Computed values

Crystal & System & Theory & Remark & Result \\
\hline
clean W(110) & H2 adsorbed on a full inhibitor layer of 2,2,6,6-tetramethyl-3,5-heptanedione (enol) (bound by Hthd → C11H19O2* + ½ H2; 1.3 per nm²), supercell area of 1.48 nm² & transition-state theory on r²SCAN+rVV10 & this method missed its lab check on layers' densities and losses & molecular desorption activation energy from the local Arrhenius slope at 250 °C 0.00 eV; log10 of the desorption prefactor of the molecularly adsorbed species in s⁻¹ at 250 °C 12.4; 150 °C rate constant for desorption as the intact molecule, as log10(k/s⁻¹) 12.3; 250 °C rate constant for desorption as the intact molecule, as log10(k/s⁻¹) 12.3; 350 °C rate constant for desorption as the intact molecule, as log10(k/s⁻¹) 12.3; 450 °C rate constant for desorption as the intact molecule, as log10(k/s⁻¹) 12.3 \\
amorphous HfO$_{2}$ film surface with an areal OH density of 6.7/nm² & HfCl4 adsorbed on a full inhibitor layer of butyltrihydroxysilane (bound by Si(nBu)(OH)3 + OH* → SiC4H11O3* + H2O; 4.2 per nm²), supercell area of 1.19 nm² & transition-state theory on optB88-vdW//r²SCAN+rVV10 & not checked against measurements; one patch of a glass that a learned potential made; the reference layer relaxed to a lower form; with estimated vibrations & molecular desorption activation energy from the local Arrhenius slope at 250 °C 0.58 eV; 150 °C rate constant for desorption as the intact molecule, as log10(k/s⁻¹) 9.5; 250 °C rate constant for desorption as the intact molecule, as log10(k/s⁻¹) 10.8; 350 °C rate constant for desorption as the intact molecule, as log10(k/s⁻¹) 11.7 \\
bare Cu(111) & (cyclopentadienyl)tris(dimethylamido)hafnium adsorbed on a full inhibitor layer of thiophene (bound by thiophene → C4H3S* + ½ H2; 4.7 per nm²), less one molecule per cell,, 1.48 nm² cell & transition-state theory on r²SCAN+rVV10 & not checked against measurements; the inhibitors move aside, over an unknown barrier; with estimated vibrations & molecular desorption activation energy from the local Arrhenius slope at 250 °C 0.73 eV; log10 of the desorption prefactor of the molecularly adsorbed species in s⁻¹ at 250 °C 19.1; 150 °C rate constant for desorption as the intact molecule, as log10(k/s⁻¹) 10.3; 250 °C rate constant for desorption as the intact molecule, as log10(k/s⁻¹) 12.0 \\
(0001)-oriented Ru with a (2×2) superstructure of hcp-bound O (one O per four surface Ru atoms) & tetrakis(dimethylamido)hafnium adsorbed on a full inhibitor layer of (dimethylamino)trimethylsilane (bound by SiMe3(NMe2) → SiC3H9* + C2H6N*; 1.1 per nm²), supercell area of 1.76 nm² & transition-state theory on optB88-vdW//r²SCAN+rVV10 & not checked against measurements; with estimated vibrations & molecular desorption activation energy from the local Arrhenius slope at 250 °C 1.06 eV; 150 °C rate constant for desorption as the intact molecule, as log10(k/s⁻¹) 6.4; 250 °C rate constant for desorption as the intact molecule, as log10(k/s⁻¹) 8.9; 350 °C rate constant for desorption as the intact molecule, as log10(k/s⁻¹) 10.5 \\
clean TiN(100) & MoO2Cl2 adsorbed on a full inhibitor layer of octylphosphonic acid (bound by OctPO3H2 → PC8H18O3* + ½ H2; 5.0 per nm²), less one molecule per cell,, supercell area of 1.78 nm² & transition-state theory on rev-vdW-DF2//r²SCAN+rVV10 & not checked against measurements; its electronic state is in doubt; with estimated vibrations & molecular desorption activation energy from the local Arrhenius slope at 400 °C 0.57 eV; 250 °C rate constant for desorption as the intact molecule, as log10(k/s⁻¹) 10.9; 400 °C rate constant for desorption as the intact molecule, as log10(k/s⁻¹) 12.2; 550 °C rate constant for desorption as the intact molecule, as log10(k/s⁻¹) 12.9 \\
amorphous WO3 with 4.1 OH per nm² (a model of tungsten's native oxide) & MoCl5 adsorbed on a full inhibitor layer of trimethoxy(propyl)silane (bound by Si(nPr)(OMe)3 + H* → SiC5H13O2* + CH4O; 2.0 per nm²), less one molecule per cell,, 1.46 nm² cell & transition-state theory on optB88-vdW//r²SCAN+rVV10 & not checked against measurements; one patch of a glass that a learned potential made; with estimated vibrations & molecular desorption activation energy from the local Arrhenius slope at 400 °C 1.00 eV; 250 °C rate constant for desorption as the intact molecule, as log10(k/s⁻¹) 7.6; 400 °C rate constant for desorption as the intact molecule, as log10(k/s⁻¹) 9.8; 550 °C rate constant for desorption as the intact molecule, as log10(k/s⁻¹) 11.1 \\
amorphous Al$_{2}$O$_{3}$ film surface with an areal OH density of 7.2/nm² & diethylzinc adsorbed on a full inhibitor layer of (dimethylamino)trimethylsilane (bound by SiMe3(NMe2) + H* → SiC3H9* + C2H7N; 2.7 per nm²), less one molecule per cell,, supercell area of 1.11 nm² & transition-state theory on r²SCAN+rVV10 & not checked against measurements; one patch of a glass that a learned potential made; the slab has a lower form; with estimated vibrations & molecular desorption activation energy from the local Arrhenius slope at 250 °C 1.21 eV; log10 of the desorption prefactor of the molecularly adsorbed species in s⁻¹ at 250 °C 18.7; 150 °C rate constant for desorption as the intact molecule, as log10(k/s⁻¹) 4.3; 250 °C rate constant for desorption as the intact molecule, as log10(k/s⁻¹) 7.0; 350 °C rate constant for desorption as the intact molecule, as log10(k/s⁻¹) 8.9 \\
clean CoSi$_{2}$(111) terminated by a Si-Co-Si trilayer & HfCl4 adsorbed on a full inhibitor layer of butanethiol (bound by BuSH → C4H9S* + H*; 3.6 per nm²), less one molecule per cell,, supercell area of 1.10 nm² & transition-state theory on optB88-vdW//r²SCAN+rVV10 & not checked against measurements; with estimated vibrations & molecular desorption activation energy from the local Arrhenius slope at 250 °C 0.71 eV; 150 °C rate constant for desorption as the intact molecule, as log10(k/s⁻¹) 8.0; 250 °C rate constant for desorption as the intact molecule, as log10(k/s⁻¹) 9.6; 350 °C rate constant for desorption as the intact molecule, as log10(k/s⁻¹) 10.7 \\
amorphous SiO$_{2}$ film surface with an areal OH density of 4.1/nm² & tricarbonyl(trimethylenemethane)ruthenium adsorbed on a full inhibitor layer of phenylphosphonic acid (bound by PhPO3H2 + OH* → PC6H6O3* + H2O; 3.4 per nm²), less one molecule per cell,, supercell area of 1.45 nm² & transition-state theory on ωB97M-V//r²SCAN+rVV10 & not checked against measurements; one patch of a glass that a learned potential made; the slab has a lower form; with estimated vibrations & molecular desorption activation energy from the local Arrhenius slope at 250 °C 0.76 eV; 150 °C rate constant for desorption as the intact molecule, as log10(k/s⁻¹) 8.4; 250 °C rate constant for desorption as the intact molecule, as log10(k/s⁻¹) 10.2; 350 °C rate constant for desorption as the intact molecule, as log10(k/s⁻¹) 11.4 \\
bare Mo(110) & MoCl5 adsorbed on a full inhibitor layer of iodoethane (bound by EtI → C2H5* + I*; 2.6 per nm²), less one molecule per cell,, 1.54 nm² cell & transition-state theory on optB88-vdW//r²SCAN+rVV10 & not checked against measurements; the inhibitors move aside, over an unknown barrier; with estimated vibrations & molecular desorption activation energy from the local Arrhenius slope at 400 °C 4.48 eV; 250 °C rate constant for desorption as the intact molecule, as log10(k/s⁻¹) -25.1; 400 °C rate constant for desorption as the intact molecule, as log10(k/s⁻¹) -15.5; 550 °C rate constant for desorption as the intact molecule, as log10(k/s⁻¹) -9.4 \\
amorphous MoO$_{3}$ with an OH density of 4.1 nm⁻², as a model of native Mo oxide & bis(ethylcyclopentadienyl)ruthenium adsorbed on a full inhibitor layer of aniline (bound by aniline + OH* → C6H6N* + H2O; 2.7 per nm²), less one molecule per cell,, supercell area of 1.46 nm² & transition-state theory on rev-vdW-DF2//r²SCAN+rVV10 & not checked against measurements; one patch of a glass that a learned potential made; with estimated vibrations & molecular desorption activation energy from the local Arrhenius slope at 250 °C 0.72 eV; 150 °C rate constant for desorption as the intact molecule, as log10(k/s⁻¹) 9.6; 250 °C rate constant for desorption as the intact molecule, as log10(k/s⁻¹) 11.3; 350 °C rate constant for desorption as the intact molecule, as log10(k/s⁻¹) 12.4 \\
Si(100)-(2×1), with one H on each dimer atom, carrying the product of Si-H* + Ru(C6H6)(chd) → Si-Ru(C6H6)(chd·H)* & H2 adsorbed, supercell area of 1.18 nm² & transition-state theory on HSE06-D3(BJ)//r²SCAN+rVV10 & not checked against measurements & molecular desorption activation energy from the local Arrhenius slope at 250 °C 0.01 eV; 150 °C rate constant for desorption as the intact molecule, as log10(k/s⁻¹) 12.2; 250 °C rate constant for desorption as the intact molecule, as log10(k/s⁻¹) 12.2; 350 °C rate constant for desorption as the intact molecule, as log10(k/s⁻¹) 12.2; 450 °C rate constant for desorption as the intact molecule, as log10(k/s⁻¹) 12.2 \\
bare cubic TaN(100), distorted & (2,4-dimethylpentadienyl)(ethylcyclopentadienyl)ruthenium adsorbed, 1.54 nm² cell & transition-state theory on rev-vdW-DF2//r²SCAN+rVV10 & not checked against measurements; crowded by its periodic images; its electronic state is in doubt; the adsorbed molecule has a nearly broken bond; the ideal slab's distortion is peculiar to this cell & molecular desorption activation energy from the local Arrhenius slope at 250 °C 2.92 eV; 150 °C rate constant for desorption as the intact molecule, as log10(k/s⁻¹) -14.6; 250 °C rate constant for desorption as the intact molecule, as log10(k/s⁻¹) -8.0; 350 °C rate constant for desorption as the intact molecule, as log10(k/s⁻¹) -3.5; 450 °C rate constant for desorption as the intact molecule, as log10(k/s⁻¹) -0.3 \\
clean Pt(111) & MoCl5 adsorbed on a full inhibitor layer of butanal (bound by butanal → C4H7O* + ½ H2; 5.4 per nm²), less one molecule per cell,, supercell area of 1.67 nm² & transition-state theory on r²SCAN+rVV10 & not checked against measurements; it binds more strongly between the inhibitors; rates may be too high at low temperature; the adsorbed precursor is ionized, so this holds only at about one per cell; the reference layer relaxed to a lower form; with estimated vibrations & molecular desorption activation energy from the local Arrhenius slope at 400 °C 1.04 eV; log10 of the desorption prefactor of the molecularly adsorbed species in s⁻¹ at 400 °C 16.8; 250 °C rate constant for desorption as the intact molecule, as log10(k/s⁻¹) 6.8; 400 °C rate constant for desorption as the intact molecule, as log10(k/s⁻¹) 9.1; 550 °C rate constant for desorption as the intact molecule, as log10(k/s⁻¹) 10.5 \\
amorphous Si3N4 with 4.3 NH2 and 4.3 NH per nm² & HfCl4 adsorbed on a full inhibitor layer of phenol (bound by phenol → C6H5O* + H*; 1.7 per nm²), less one molecule per cell,, 1.16 nm² cell & transition-state theory on optB88-vdW//r²SCAN+rVV10 & not checked against measurements; one patch of a glass that a learned potential made; the slab has a lower form; with estimated vibrations & molecular desorption activation energy from the local Arrhenius slope at 250 °C 2.00 eV; 150 °C rate constant for desorption as the intact molecule, as log10(k/s⁻¹) -5.0; 250 °C rate constant for desorption as the intact molecule, as log10(k/s⁻¹) -0.4; 350 °C rate constant for desorption as the intact molecule, as log10(k/s⁻¹) 2.6 \\
clean RuO$_{2}$(110) & HfCl4 adsorbed on a full inhibitor layer of aniline (bound by aniline → C6H6N* + H*; 1.7 per nm²), less one molecule per cell,, supercell area of 1.18 nm² & transition-state theory on optB88-vdW//r²SCAN+rVV10 & not checked against measurements; its electronic state is in doubt; r2SCAN+rVV10's magnetism here may be an artefact; with estimated vibrations & molecular desorption activation energy from the local Arrhenius slope at 250 °C 3.34 eV; 150 °C rate constant for desorption as the intact molecule, as log10(k/s⁻¹) -21.5; 250 °C rate constant for desorption as the intact molecule, as log10(k/s⁻¹) -13.9; 350 °C rate constant for desorption as the intact molecule, as log10(k/s⁻¹) -8.7 \\
wurtzite CoO(0001) with 5.7 bridging OH per nm² (a model of cobalt's native oxide), carrying the product of MoOF4 → MoOF3* + F* & H2 adsorbed, supercell area of 1.40 nm² & transition-state theory on r²SCAN+rVV10 & not checked against measurements; the precursor's own reaction is doubtful & molecular desorption activation energy from the local Arrhenius slope at 250 °C 0.00 eV; log10 of the desorption prefactor of the molecularly adsorbed species in s⁻¹ at 250 °C 12.9; 150 °C rate constant for desorption as the intact molecule, as log10(k/s⁻¹) 12.8; 250 °C rate constant for desorption as the intact molecule, as log10(k/s⁻¹) 12.9; 350 °C rate constant for desorption as the intact molecule, as log10(k/s⁻¹) 12.8; 450 °C rate constant for desorption as the intact molecule, as log10(k/s⁻¹) 12.8 \\
clean Rh(111) & HfCl4 adsorbed on a full inhibitor layer of (dimethylamino)trimethylsilane (bound by SiMe3(NMe2) → SiC5H14N* + ½ H2; 2.0 per nm²), supercell area of 0.99 nm² & transition-state theory on rev-vdW-DF2//r²SCAN+rVV10 & not checked against measurements; it binds more strongly between the inhibitors; its electronic state is in doubt; r2SCAN+rVV10's magnetism here may be an artefact; with estimated vibrations & molecular desorption activation energy from the local Arrhenius slope at 250 °C 0.51 eV; 150 °C rate constant for desorption as the intact molecule, as log10(k/s⁻¹) 10.4; 250 °C rate constant for desorption as the intact molecule, as log10(k/s⁻¹) 11.6; 350 °C rate constant for desorption as the intact molecule, as log10(k/s⁻¹) 12.4 \\
bare Ge(100) in the p(2×2) buckled-dimer reconstruction & Si3H8 adsorbed, supercell area of 1.28 nm² & transition-state theory on HSE06-D3(BJ)//r²SCAN+rVV10 & not checked against measurements & molecular desorption activation energy from the local Arrhenius slope at 250 °C 1.04 eV; 150 °C rate constant for desorption as the intact molecule, as log10(k/s⁻¹) 5.9; 250 °C rate constant for desorption as the intact molecule, as log10(k/s⁻¹) 8.3; 350 °C rate constant for desorption as the intact molecule, as log10(k/s⁻¹) 9.9; 450 °C rate constant for desorption as the intact molecule, as log10(k/s⁻¹) 11.0 \\